Calculated properties

HSE06 run on Mn2AuC in #166, (11-20) facet, 4.3 Å film finished: density of states within about 0.2 eV of the Fermi energy = 0.191 states/eV per atom, spin polarization near the Fermi level = -18.84 %, highest spin magnetic moment among all atomic sites = 3.405 μB
HSE06 run on CoCu6Al in #47, substitutional Ga impurity at the Co site (GaCo), 1 in 4 finished: density of states within about 0.4 eV of the Fermi energy = 0.241 states/eV per atom, spin polarization near the Fermi level = -0.70 %, net magnetic moment of the simulation cell (spin only) = 2.049 μB, highest spin magnetic moment among all atomic sites = 2.041 μB
PET-OMat-S+D3(BJ) (machine-learned potential) run on zirconium fluoride in #68, ultrathin sheet, 2 layers finished: cleaving energy = 0.26 J/m^2
PBEsol run on Ti6In2N in #225, (111) facet, 14.3 Å film finished: specific surface energy = 1.87 J/m^2
HSE06 run on K2ThAu2Te4 in #12 finished: heat of formation = -1.00 eV per atom
r²SCAN+rVV10 run on Mg4In4Sn in #139, neutral In-on-Mg antisite defect (InMg), 27-atom cell finished: density of states within about 0.4 eV of the Fermi energy = 0.377 states/eV per atom
r²SCAN run on dihafnium silicide in #140 finished: mean atomic volume = 18.5 Å³ per atom
PET-OMAD-S (machine-learned potential) run on MgRh2Al in P4/mmm finished: lowest zone-center optical phonon frequency (negative if imaginary) = 135.6 cm-1
HSE06 run on CsNaMgO2 in #15, (110) facet, 10.0 Å film finished: IP = 3.04 eV
LDA run on K2CdGeO4 in #82 (remark: doubtful: it includes the strain energy of another functional's geometry) finished: heat of formation = -1.80 eV per atom
r²SCAN run on K3Ta2PbO9 in P-3m1, substitutional Rb on the K site (site 1 of 2), 1 out of 6 finished: density of states within about 0.4 eV of the Fermi energy = 0.465 states/eV per atom
PBEsol run on Ta4MoC4 in I4/m finished: lowest zone-center optical phonon frequency (negative if imaginary) = 145.8 cm-1
SOGGA11 run on CuGaCr4S8 in #216, neutral Cu-on-S antisite defect (CuS) (next to 3 Cr and 1 Cu), 28-atom cell (remark: not the ground state; doubtful: the moment doesn't fit the electron count, so bands are partly filled on this k-mesh) finished: calculated occupied-unoccupied gap = 0.000 eV
LDA run on Cu2CrSe4 in #111 finished: calculated occupied-unoccupied gap = 0.026 eV
LDA run on ZrSnS3Se in Cm finished: calculated energy band gap = 0.00 eV
r²SCAN run on ScAuO3 in #65, neutral Li interstitial (Li(i)), 30-atom cell finished: max. displacement of host atoms = 0.249 Å